Computed values

[RPBE ΔSCF on r2SCAN+rVV10 geometries] clean Al(111), surface Al atom (bonded to H and 9 Al; 0.2 Å above the adsorbate-free surface's top heavy atom) beside the adsorbed product of the step N2H4 → NHNH2* + H* (N2H4 dissociates at a bond to H), θ = 0.91 nm⁻² (remark: its lab check passed, but had no case like this; the product may have lower forms): Al 2p3/2 core-level binding energy (CLBE, Fermi-level reference, aligned to one measured peak) = 72.65 eV, Al 2p3/2 CLS relative to the substrate component = 0.01 eV